Computed values

crystal & case & theory & remark & transition-state energy referenced to the reactants at infinite separation [eV] & activation barrier relative to the adsorbed state [eV] \\
\hline
amorphous Al$_{2}$O$_{3}$ surface with an OH density of 7.2 nm⁻² & reaction O-[C2H6ClSi]* + MoCl5 → O-MoCl4* + [C2H6ClSi]Cl at a full inhibitor layer of dichlorodimethylsilane (bound by SiMe2Cl2 + H* → SiC2H6Cl* + HCl; 3.6 per nm²), less one molecule per cell,, 1.11 nm² surface unit cell & rev-vdW-DF2//r2SCAN+rVV10 & not checked against measurements; an unconfirmed saddle; one patch of a glass that a learned potential made; the slab has a lower form & 0.82 & 1.38 \\